Within DFT-r2SCAN, Sc$_{2}$InN$_{3}$(10$\bar{1}$0) surface (#164) (14.0 Å thick) is found to have a surface energy of 3.05 J/m².
Within DFT (LDA), the (001) surface of rutile VO2 (P42/mnm) (4.1 Å film) is found to have a surface energy of 1.91 J/m².